{"compound": "Zr4GaN2", "space_group": "Cmcm", "method": "DFT-r2SCAN", "shear modulus μ [GPa]": 99.9, "Young's modulus E [GPa]": 252, "Poisson's ratio": 0.26, "ρ_calc [g/cm³]": 7.01, "bulk modulus B [GPa]": 176, "elastic anisotropy index Aᵁ": 0.27}
{"compound": "LiAgGa2Se4", "space_group": "I-4", "method": "DFT-r2SCAN", "shear modulus μ [GPa]": 19.0, "Young's modulus E [GPa]": 50.3, "Poisson's ratio": 0.32, "ρ_calc [g/cm³]": 4.91, "bulk modulus B [GPa]": 47.2, "elastic anisotropy index Aᵁ": 0.85}
{"compound": "AcSb5O12", "space_group": "R-3m", "method": "DFT-r2SCAN", "shear modulus μ [GPa]": 60.1, "Young's modulus E [GPa]": 148, "Poisson's ratio": 0.23, "ρ_calc [g/cm³]": 6.47, "bulk modulus B [GPa]": 85.1, "elastic anisotropy index Aᵁ": 0.62}
{"compound": "C18H16MnN5O4", "space_group": "P-1", "method": "r2SCAN+rVV10", "shear modulus μ [GPa]": 7.6, "Young's modulus E [GPa]": 19.7, "Poisson's ratio": 0.30, "ρ_calc [g/cm³]": 1.71, "bulk modulus B [GPa]": 15.5, "elastic anisotropy index Aᵁ": 2.9}